{"compound": "Cu₂O(100) with a bridging OH density of 5.6 nm⁻², as a model of the native oxide on Cu", "system": "reaction O-H* + Ru(EtCp)2 → O-Ru(EtCp)* + EtCpH (Ru(EtCp)2 = bis(ethylcyclopentadienyl)ruthenium), simulation cell cross-section 1.43 nm²", "method": "rev-vdW-DF2//r2SCAN+rVV10", "remark": "r2SCAN+rVV10 missed its lab check on barriers", "activation energy E_a referenced to the adsorbed state [eV]": 2.22, "saddle-point energy relative to the isolated reactants [eV]": 1.34}
{"compound": "RuO₄* on Ru(0001)", "method": "r2SCAN+rVV10//rev-vdW-DF2", "remark": "the same calculation in rev-vdW-DF2 missed its lab check on binding energies; some starts fell apart, so it may be short-lived", "Gibbs adsorption energy within the harmonic approximation at 200 °C and 10 Pa [eV]": -4.24, "Gibbs adsorption energy within the harmonic approximation at 300 °C and 10 Pa [eV]": -3.99, "Gibbs adsorption energy within the harmonic approximation at 400 °C and 10 Pa [eV]": -3.75}
{"compound": "bare Mo(110) surface", "system": "pyrrole adsorbed, simulation cell cross-section 1.12 nm²", "method": "transition-state theory on rev-vdW-DF2//r2SCAN+rVV10", "remark": "this method missed its lab check on desorption", "activation energy for molecular desorption from the Arrhenius equation at 250 °C [eV]": 2.25, "lg(k_des/s⁻¹), molecular desorption, T = 150 °C": -8.3, "lg(k_des/s⁻¹), molecular desorption, T = 250 °C": -3.2, "lg(k_des/s⁻¹), molecular desorption, T = 350 °C": 0.3, "lg(k_des/s⁻¹), molecular desorption, T = 450 °C": 2.7}
{"compound": "gas-phase abstraction Ru(EtCp)2 + H → Ru(cyclo[C(CH2CH2)CHCHCHCH])(EtCp) + H2", "method": "ωB97X-D3(BJ)", "ΔS_r(T = 298 K, P = 1 bar) [J/(mol K)]": 27.0, "zero-point vibrational energy contribution to the heat of reaction [kJ/mol]": -13.2}
{"compound": "the gas-phase dissociation NbO2 → NbO + O", "method": "PBE0-D3(BJ)//ωB97X-D3(BJ)", "remark": "not checked against measurements", "bond dissociation energy at 0 K [eV]": 6.27}
{"compound": "reaction Ni(iPr-dad)2(g) + 4 SiH3Cl(g) → NiSi2(s) + iPr-dad(g) + CH3CHCH2(g) + CH2CCH2(g) + 2 SiCl2(g) + 2 HCN(g) + 8 H2(g)", "system": "iPr-dad: 1,4-diisopropyl-1,4-diazabutadiene", "method": "rev-vdW-DF2", "remark": "this method missed its lab check, putting depositions too far uphill", "ZPE-uncorrected reaction energy (electronic energies only) [eV]": 7.69, "reaction free energy at 200 °C with each gas at 1 bar [eV]": -0.30, "reaction free energy at 300 °C with each gas at 1 bar [eV]": -1.73, "reaction free energy at 400 °C with each gas at 1 bar [eV]": -3.17}
{"compound": "Cu segregated to the coincidence interface between Mo(001) and TiN(001)", "system": "interfacial solute density of one atom per 0.79 nm², 8:9 surface cells in coincidence at 45°, TiN side strained by -0.7% and -0.7%", "method": "DFT (r2SCAN)", "remark": "this method missed its lab check; an idealized interface, with no sites tried inside the TiN", "solute-induced change in the work of separation per solute atom in the Rice-Wang model, solute on the Mo side after fracture (negative = embrittling) [eV]": 0.74, "change in work of separation per area for cleavage that leaves the solute on molybdenum [J/m2]": 0.15}
{"compound": "sulfur substituted for titanium at the coherent interface between C54-phase TiSi₂(001) and oxygen-terminated alpha-quartz SiO₂(0001)", "system": "most stable site, one solute atom per 0.59 nm², matched at 1:1 surface cells, rotated by 0.1°, SiO2 strained by -2.9% and -3.4%, with a the shortest axis and c the longest", "method": "DFT (r2SCAN)", "remark": "an idealized interface, with no sites tried inside the SiO2; a lower, rearranged form isn't counted", "nearest Si neighbour distance from the S solute [Å]": 2.12, "nearest Ti neighbour distance from the S solute [Å]": 2.58, "q_Bader of the S solute [e]": -1.37, "V_Voronoi of the S solute [Å^3]": 18.0}
{"compound": "the gas-phase dissociative electron attachment e⁻ + TaCl4(NHtBu) → TaCl4⁻ + NHtBu", "method": "r2SCAN-D4//ωB97X-D3(BJ)", "remark": "not checked against measurements; a ground state's spin is unsure", "thermodynamic threshold energy at 0 K [eV]": 1.67}
{"compound": "hafnium", "space_group": "P6₃/mmc, No. 194", "system": "interstitial hydrogen, another low-energy configuration, H with 6 neighboring Hf, 2.23 Å from the closest Hf site of the perfect crystal", "method": "PBEsol on rescaled r2SCAN geometries", "remark": "not checked against measurements", "E − E_ref (no ZPE, ref. = most stable site in r2SCAN, with H adjacent to 4 Hf) [eV]": 0.06}
{"compound": "c-C5H6/NiAl(110) (Al/Ni-terminated)", "method": "detailed balance with unit sticking on r2SCAN+rVV10//rev-vdW-DF2", "remark": "the same calculation in rev-vdW-DF2 missed its lab check on binding energies", "log10 k_des(200 °C) in s⁻¹": 8.3, "log10 k_des(300 °C) in s⁻¹": 9.9, "log10 k_des(400 °C) in s⁻¹": 11.1}
{"compound": "subsurface boron occupying an interstitial position in Si-terminated C54-type TiSi₂(111)", "system": "axes a < b < c, 1.5 B atoms/nm², most stable site up to 2.15 Å deep", "method": "r2SCAN+rVV10 on rescaled rev-vdW-DF2 geometries", "remark": "the same calculation in rev-vdW-DF2 missed its lab check on pure metals; the clean surface is partly reconstructed", "B absorption energy E_abs referenced to gas-phase BH₃ − 3/2 H₂ (negative values are exothermic) [eV]": -0.50, "E_rel with respect to B_ads [eV]": 0.11}
{"compound": "polar orthorhombic (Pca2_1) ZrO₂, La on 6.25% of cation sites, Ti on 3.12% of cation sites, compensating O vacancies on 1.56% of O sites", "system": "fully relaxed Zr₂₉La₂TiO₆₃ supercell, one special quasi-random structure", "method": "hybrid DFT (HSE06)", "remark": "not checked against measurements", "B_H [GPa]": 173, "Hill average of the shear modulus, μ_H [GPa]": 89}
{"compound": "the gas-phase dissociative electron attachment e⁻ + BEtCl2 → BCl2 + C2H5⁻", "method": "PBE0-D3(BJ)//ωB97X-D3(BJ)", "remark": "not checked against measurements", "thermodynamic threshold energy at 0 K [eV]": 4.63}
{"compound": "dissociation of gas-phase CH₃I⁺ into CH₃⁺ and I", "method": "ωB97M-V//ωB97X-D3(BJ)", "remark": "not checked against measurements", "dissociation energy D_0 [eV]": 2.74}
{"compound": "4H-silicon carbide", "space_group": "P6₃mc, No. 186", "system": "substitutional phosphorus impurity at the silicon site paired with interstitial hydrogen, Si site with quasi-cubic stacking, spin magnetic moments of 0 μB in the +2 charge state and 1 μB in the +1 charge state, with the +1 state in a metastable atomic configuration", "method": "HISS", "remark": "one charge is never the lowest (negative U); it has rearranged away from the named sites; the pair isn't bound at some charges; one vibration describes it poorly; from an extrapolated curve; such barriers missed their lab check, and real ones can be far lower", "classical electron-capture energy barrier from the crossing of the configuration-coordinate curves, initial charge +2 [eV]": 0.00, "Marcus barrier for conduction-band electron capture by the +2 charge state [eV]": 0.01, "E_b (Marcus), hole capture, q = +1 [eV]": 0.65}
{"compound": "amorphous Ta2O5 with 4.7 OH per nm²", "system": "reaction O-H* + Hf(OiPr)4 → O-Hf(OiPr)3* + iPrOH (Hf(OiPr)4 = tetraisopropoxohafnium), 1.27 nm² cell", "method": "ωB97M-V//r2SCAN+rVV10", "remark": "not checked against measurements; one patch of a glass that a learned potential made; the path is probably at a poor site; the slab has a lower form", "E(adsorbed products) − E(separated reactants) [eV]": -2.18, "reaction energy to the fully separated products, referenced to the separated reactants [eV]": -1.56, "energy of the separated products relative to the separated reactants, with surface annealing [eV]": -2.32, "byproduct desorption energy, E_des [eV]": 0.63}
{"compound": "NH₂-terminated α-cristobalite SiO₂(101) (4.9 NH₂/nm²)", "system": "reaction N-H* + HfCl4 → N-HfCl3* + HCl, simulation cell cross-section 1.63 nm²", "method": "optB88-vdW//r2SCAN+rVV10", "remark": "not checked against measurements; the slab has a lower form; the surface is metastable, as it has a lower form", "E(adsorbed products) − E(separated reactants) [eV]": -0.56, "reaction energy to the fully separated products, referenced to the separated reactants [eV]": -0.21, "byproduct desorption energy, E_des [eV]": 0.35}
{"compound": "gas-phase dissociative electron attachment e⁻ + ZnEt(SiMe3) → ZnEt⁻ + SiMe3", "method": "r2SCAN-D4//ωB97X-D3(BJ)", "remark": "not checked against measurements", "thermodynamic threshold energy at 0 K [eV]": 1.96}
{"compound": "gas-phase dissociative ionization e⁻ + SiH3(iPr) → SiH2(iPr) + H⁺ + 2 e⁻", "method": "PBE0-D3(BJ)//ωB97X-D3(BJ)", "remark": "not checked against measurements", "thermodynamic threshold energy at 0 K [eV]": 17.36}
{"compound": "fluorinated m-HfO₂(1̄11) with 18.3 F/nm²", "system": "reaction Hf(C2H5)* + F* + Zn(C2H5)2(g) → Hf(C2H5)2* + ZnF(C2H5)(g) at a top Hf atom (originally bonded to already come out onto the surface, 6.3 Å from its site, and has 6 F), with surface reconstruction, 1.31 nm² surface cell", "method": "RPBE//r2SCAN+rVV10", "remark": "not checked against measurements; the surface has many rebuilt forms, and lower ones may exist; the surface is metastable, as it has a lower form", "reaction energy of the ligand's uptake [eV]": 1.45}
{"compound": "GeSi₃", "space_group": "P4̄m2, No. 115", "system": "substitutional cadmium impurity at the silicon site, at the 2g position of the ordered alloy, a site surrounded by 2 Si and 2 Ge atoms at 2.38 Å on average", "method": "DD-RSH-CAM", "nearest-neighbour Cd–Si distance, charge state 0 [Å]": 2.49, "displacement of Cd from the lattice site in charge state 0 [Å]": 0.11, "nearest-neighbour Cd–Si distance, charge state -1 [Å]": 2.49, "displacement of Cd from the lattice site in charge state -1 [Å]": 0.09, "nearest-neighbour Cd–Si distance, charge state -2 [Å]": 2.49, "displacement of Cd from the lattice site in charge state -2 [Å]": 0.06}
{"compound": "AlCl₃ on the bare rhodium (111) surface", "system": "coverage 1.01 per nm², reacted: split into AlCl2 (on Rh) and Cl (on Rh), 1 Al-Cl bond opened", "method": "r2SCAN+rVV10", "remark": "this method missed its lab check; counts from the monomer, though the vapour can be largely dimers; other products may be lower", "reactive chemisorption energy, gas-phase reference (negative = exothermic) [eV]": -2.63}
{"compound": "dissociation step *CH₃C(C)NC → *CH₃CC + *CN on the (110) facet of CoAl terminated by both Al and Co", "method": "harmonic transition-state theory on RPBE//rev-vdW-DF2", "lg(k_rev/s⁻¹) at 300 °C, site-normalised, unit coverages": 3.7}
{"compound": "germanium", "space_group": "Fd3̄m, No. 227", "system": "hydrogen interstitial at the 90° Shockley partial, Burgers vector 1/6⟨112⟩, line along ⟨110⟩, glide plane (111), core structure: glide set, with the double-period reconstruction, one defect per 16.1 Å of line", "method": "DFT (r2SCAN)", "nearest-neighbour distance of H in the bulk, charge state +1 [Å]": 1.66, "Lowdin charge of H, bulk defect in charge state +1 [e]": -0.07}
{"compound": "substrate-free HfO₂ film 8 cation layers thick, cut parallel to the (112) plane of the tetragonal P42/nmc crystal", "system": "planes indexed in a 3.6 Å × 3.6 Å × 5.2 Å cell, peroxide-type O adatom coverage of 3 per 36 Å² cell on each face", "method": "LDA on r2SCAN+rVV10 geometries", "remark": "not checked against measurements; it may have no barrier to the lower form; only metastable", "surface energy (mean of both faces, relative to the crystal and free O2 at 0 K) [J/m2]": 1.84, "E_rel w.r.t. monoclinic P21/c bulk and O₂(g) at 0 K [meV per cation]": 638.0, "reaction energy per O added to the bare film as a peroxide from O₂ (negative if favourable) [eV]": -0.051, "magnitude of the vacuum-level step across the film [eV]": 0.00}
{"compound": "Si substituting for Ni at the metastable form of the coincidence interface of Si-terminated NiSi2(111) with N-terminated TiN(111)", "system": "one antisite atom per 0.88 nm², 7:12 coincidence of surface cells, 10.9° rotation, TiN strained by -2.8% and -2.8%", "method": "RPBE", "remark": "the same calculation in r2SCAN missed its lab check; an idealized interface, with no sites tried inside the TiN; the clean interface may be only metastable; the conductor would break within itself first; the fracture surfaces are metastable", "negative of the Rice–Wang embrittling potency for an antisite atom on the NiSi₂ fracture surface [eV]": -0.60}
{"compound": "a-In-Ga-O (cation ratio In:Ga = 3:1)", "system": "In atom (neighbours O at 2.04, 2.14, 2.22 and 2.23 Å; nearest metal Ga at 3.17 Å; 1.97 Å from the defect) with the most spin in its sphere at an O vacancy (charge +1; the missing O was bonded to 4 In; nearest metals In at 2.0 Å, In at 2.3 Å, In at 2.6 Å, In at 3.4 Å and In at 3.9 Å)", "method": "DFT (r2SCAN)", "remark": "a learned potential made the glass; it may ionize in a larger cell; this form is never the stable one in HSE06", "l = 0 component of the spin population in the atom's PAW augmentation sphere [electrons]": 0.067, "on-site p spin magnetisation within the PAW radius [electrons]": 0.059, "spin-up minus spin-down d occupation in the atom's PAW sphere [electrons]": 0.009}
{"compound": "second TS in the aqueous In-As bond-breaking reaction between HCl and the In(OH)₂(H₂O)-AsH₂ cluster model of InAs", "system": "3 further explicit waters, etchant at 1 mol/L, its parts already together, a path on which the metal first binds the new group; at this point: H transfer", "method": "ωB97M-V/SMD//B3LYP-D4", "WBI(In–As_leaving)": 0.74, "IAO atomic charge at the In centre [e]": 1.28, "IAO atomic charge on the departing As atom [e]": 0.09}
{"compound": "wurtzite AlN", "space_group": "P63mc", "system": "interstitial Ta, charge +5", "method": "HSE06 (partly with r2SCAN force constants) + T-matrix", "remark": "not checked against measurements; the defect's scattering is probably a little low; a weak resonance can come from the cell's size", "ν_res for phonon scattering [THz]": 2.6}
{"compound": "Rh₂Ge", "space_group": "Pnma, No. 62", "system": "structure optimized with r2SCAN, axes chosen so that c > a > b", "method": "DFT (r2SCAN)", "ballistic-limit conductance per cross-sectional area, current crossing the (111) plane [×10¹⁵ S/m²]": 0.504}
{"compound": "a-In-Zn-O (cation ratio In:Zn = 1:5)", "system": "Zn atom (bonded to 4 O; 1.86 Å from the defect) at an O vacancy (charge +2; the missing O was bonded to 4 Zn; nearest metals Zn at 1.9 Å, Zn at 2.3 Å, Zn at 2.3 Å, Zn at 2.6 Å and Zn at 3.1 Å)", "method": "LAK on r2SCAN geometries", "remark": "such values missed their lab check; a learned potential made the glass", "⁶⁷Zn quadrupole coupling constant (C_Q) [MHz]": -35.2}